Calculated properties

LDA predicts that a 2D sheet of MoSTe [Cm] (2 layers) has an ionization energy of 5.16 eV.
PBEsol predicts that a neutral vacancy on the Cd sublattice in CdZnO2 [P4/mmm] (32-atom cell) (remark: doubtful) has a density of states within about 0.4 eV of the Fermi level of 0.259 states/eV per atom.
PBE gives the (11-20) surface of Hg2AsI [R3m] (6.7 Å film) an ionization energy of 5.20 eV.
PBE predicts that a (111)-oriented surface of vacancy-ordered double perovskite cesium hexachlorotungstate(IV) (18.3 Å film) has a surface energy of 0.06 J/m².